First-principles data

With LDA, we obtain for orthorhombic IrNi3Si2 in No. 26 a density of states N(E) averaged over approximately EF ± 0.4 eV of 0.314 states/eV per atom. Calculations on a neutral Ge monovacancy (site 3 of 3) in rhombohedral Ge7Sn in No. 146 (32 atoms/cell) with TASK yield a density of states N(E) averaged over approximately EF ± 0.4 eV of 0.203 states/eV per atom. With rev-vdW-DF2, we obtain for Sr7Au3 in P63mc a density of states N(E) averaged over approximately EF ± 0.4 eV of 0.747 states/eV per atom. With TM, we obtain for tetragonal Ta3W2 in No. 139 a density of states N(E) averaged over approximately EF ± 0.4 eV of 0.927 states/eV per atom. Calculations on Au on a lattice site in rhombohedral Sb (with 3.12% gold) with AM05 yield a density of states N(E) averaged over approximately EF ± 0.4 eV of 0.309 states/eV per atom. Calculations on Sc on a lattice site in bcc Au (1 out of 32) with r²SCAN yield a density of states N(E) averaged over approximately EF ± 0.4 eV of 0.260 states/eV per atom. With PBEsol, we obtain for a Ta-for-Zr substitution in hexagonal NiZn3Zr2 in No. 194 (1 out of 12) a density of states N(E) averaged over approximately EF ± 0.4 eV of 0.894 states/eV per atom. Calculations on an Ag-for-Ni substitution (site 4 of 4) in trigonal Co7Ni4Ru in No. 156 (with 8.33% silver) with v2-sregTM yield a density of states N(E) averaged over approximately EF ± 0.4 eV of 1.003 states/eV per atom, a spin polarisation of the electronic states near the Fermi level of -51.66 %, a total spin moment per cell of 40.94 μB and a maximum spin magnetic moment on a single atom of 1.799 μB. With r²SCAN, we obtain for a N-for-C substitution (site 2 of 2) in tetragonal C3W4 in No. 139 (1 out of 15) a density of states N(E) averaged over approximately EF ± 0.4 eV of 0.378 states/eV per atom. With PBEsol, we obtain for a Ru-for-Ir substitution (next to 3 Al and 6 Th) in trigonal AlIrTh in No. 157 (1 out of 9) a density of states N(E) averaged over approximately EF ± 0.4 eV of 0.637 states/eV per atom. With BEEF-vdW, we obtain for Pt substituting for Fe in FeGa5 in I4/mcm (1 in 8) a density of states N(E) averaged over approximately EF ± 0.4 eV of 0.539 states/eV per atom, a spin polarisation of the electronic states near the Fermi level of -33.47 %, a total spin moment per cell of 7.259 μB and a maximum spin magnetic moment on a single atom of 1.193 μB. Calculations on BaSrMn2O5 in P4/mmm with HSE06 (remark: not the ground state) yield a density of states N(E) averaged over approximately EF ± 0.4 eV of 0.072 states/eV per atom, a spin polarisation of the electronic states near the Fermi level of 100 % and a maximum spin magnetic moment on a single atom of 3.469 μB. With PBEsol, we obtain for a La-for-Ba substitution (18-fold site) in hexagonal Ba3Ga5 in No. 194 (1 out of 12) a density of states N(E) averaged over approximately EF ± 0.4 eV of 0.470 states/eV per atom. With r2SCAN+SOC, we obtain for TaRuPd2 in P4/mmm a density of states N(E) averaged over approximately EF ± 0.4 eV of 0.637 states/eV per atom. Calculations on MgCd2Ga in Cmcm with vdW-DF3-opt1 yield a density of states N(E) averaged over approximately EF ± 0.4 eV of 0.327 states/eV per atom. Calculations on V5Cr in Cmmm with SCAN yield a density of states N(E) averaged over approximately EF ± 0.4 eV of 1.274 states/eV per atom. Calculations on Ag substituting for Al in AlB2 in P6/mmm (1 in 24) with WC yield a density of states N(E) averaged over approximately EF ± 0.4 eV of 0.130 states/eV per atom. With HISS, we obtain for Sb substituting for Pd in PdSe2 in Pa-3 (1 in 8) a density of states N(E) averaged over approximately EF ± 0.4 eV of 0.392 states/eV per atom. Calculations on a Hf-for-Ti substitution in rhombohedral Al5NiTi in No. 160 (1 out of 4) with AM05 yield a density of states N(E) averaged over approximately EF ± 0.4 eV of 0.522 states/eV per atom. Calculations on cubic Hf2MoPd in No. 225 with AM05 yield a density of states N(E) averaged over approximately EF ± 0.4 eV of 0.521 states/eV per atom. With LDA, we obtain for a Fe-for-vanadium substitution in spinel Mg2O4V (1 out of 4) a density of states N(E) averaged over approximately EF ± 0.4 eV of 0.343 states/eV per atom, a spin polarisation of the electronic states near the Fermi level of 52.33 %, a total spin moment per cell of 6.797 μB and a maximum spin magnetic moment on a single atom of 3.911 μB. With N12, we obtain for a Cd-for-Ga substitution (site 3 of 4) in monoclinic CaGa8Ni4 in No. 12 (1 out of 16) a density of states N(E) averaged over approximately EF ± 0.4 eV of 0.390 states/eV per atom. Calculations on a N-for-C substitution in tetragonal CCoY in No. 131 (1 out of 8) with HSE06 yield a density of states N(E) averaged over approximately EF ± 0.4 eV of 0.159 states/eV per atom, a spin polarisation of the electronic states near the Fermi level of -14.56 % and a maximum spin magnetic moment on a single atom of 1.960 μB. Calculations on tetragonal AlNbNi2 in No. 123 with r²SCAN yield a density of states N(E) averaged over approximately EF ± 0.4 eV of 0.658 states/eV per atom.